Computed values

PBEsol ΔSCF on r²SCAN+rVV10 geometries predicts that a surface Ga atom (bonded to H and 3 O; 1.9 Å below the adsorbate-free surface's top heavy atom) beside reacted trisilylamine (split into H8NSi3 (on O and Zn) and H (on Ga)) on bare a-InGaZnO₄ surface (coverage 0.86 per nm²) (remark: its lab check passed, but had no case like this; one small patch, and a learned potential made the glass; other products may be lower) has an EB(Ga 2p3/2) − EB(substrate Ga 2p3/2) of 0.00 eV.
PBEsol ΔSCF on r²SCAN+rVV10 geometries predicts that a surface Ga atom (bonded to 3 As, and to Cl of the adsorbate; 0.2 Å below the adsorbate-free surface's top heavy atom) beside reacted SiCl4 (split into Cl3Si (on As) and Cl (on Ga)) on bare GaAs(110) (coverage 0.74 per nm²) (remark: its lab check passed, but had no case like this; other products may be lower) has an EB(Ga 2p3/2) − EB(substrate Ga 2p3/2) of 0.17 eV.